## F5 Te1 Tl1 in #62
r2SCAN+rVV10 results
electron Fröhlich coupling constant α: 7.18
Fröhlich coupling constant for holes: 9.95
average energy of the polar LO modes: 29 meV
ε_static (polaron model input): 10.0

## Li2 Se2 Zn1 in #156
DFT (r2SCAN) results
electron Fröhlich coupling constant α: 0.885
binding energy of the large electron polaron: 30.8 meV
Fröhlich polaron mass for electrons: 0.199 m_0
Fröhlich coupling constant for holes: 1.92
binding energy of the large hole polaron: 67.1 meV
average energy of the polar LO modes: 34 meV